{"formula": "monoclinic HfO2", "sg": "P21/c, monoclinic", "case": "N_O-Nb_Hf, charge -1, spin 1/2, on the O site with 4 Hf at a mean 2.20 Å, about C1 symmetry, nucleus: O with 2 Hf at 2.03 to 2.12 Å and 1 Nb at 2.10 Å, 2.1 Å from the atom with the most spin", "xc": "PBEsol on HSE06 geometries", "isotropic hyperfine parameter a for ¹⁷O [MHz]": 4.11, "anisotropic ¹⁷O hyperfine coupling constant b (A∥ = a + 2b) [MHz]": -2.44, "spin density integrated over the atom's Voronoi cell [electrons]": 0.030}
{"formula": "monoclinic ZrO2", "sg": "P21/c, monoclinic", "case": "F_O-Ge_Zr, charge 0, spin 1/2, on the O site with 3 Zr at a mean 2.09 Å, about C1 symmetry, nucleus: O with 1 Ge at 1.83 Å and 2 Zr at 2.07 to 2.17 Å, 1.83 Å from the atom with the most spin", "xc": "DD-PBE0 on HSE06 geometries", "remark": "this charge is never the stable one", "isotropic hyperfine parameter a for ¹⁷O [MHz]": -43.6, "anisotropic ¹⁷O hyperfine coupling constant b (A∥ = a + 2b) [MHz]": -11.8, "quadrupolar coupling constant χ of oxygen-17 [MHz]": -3.97, "spin density integrated over the atom's Voronoi cell [electrons]": 0.069}
{"formula": "θ-Al2O3", "sg": "C2/m, monoclinic", "case": "Mg_Al-Mg_Al, charge 0, spin 1, on the Al site with 6 O at a mean 1.93 Å and the Al site with 6 O at a mean 1.93 Å, about Ci symmetry, nucleus: O with 2 Al at 1.75 to 1.92 Å and 2 Mg at 2.01 to 2.06 Å, 2.83 Å from the atom with the most spin, mean of 2 alike", "xc": "HSE06", "isotropic hyperfine parameter a for ¹⁷O [MHz]": -1.58, "anisotropic ¹⁷O hyperfine coupling constant b (A∥ = a + 2b) [MHz]": -2.81, "quadrupolar coupling constant χ of oxygen-17 [MHz]": -1.95, "EFG asymmetry parameter η": 0.42, "spin density integrated over the atom's Voronoi cell [electrons]": 0.030, "atomic s spin population ρs (PAW sphere) [electrons]": 0.001}
{"formula": "HfZrO4", "sg": "Pc", "case": "W on Hf's site next to a vacancy of Hf, polar orthorhombic phase, Hf and Zr in alternate (001) planes, charge -3, spin 1/2, about C1 symmetry, nucleus: O with 1 W at 2.07 Å, 2 Zr at 2.16 to 2.35 Å and 1 Hf at 2.29 Å, 2.07 Å from the atom with the most spin", "xc": "r²SCAN on HSE06 geometries", "remark": "in a test radical the isotropic part was over 25% off the all-electron value", "isotropic hyperfine parameter a for ¹⁷O [MHz]": -3.13, "anisotropic ¹⁷O hyperfine coupling constant b (A∥ = a + 2b) [MHz]": -4.64}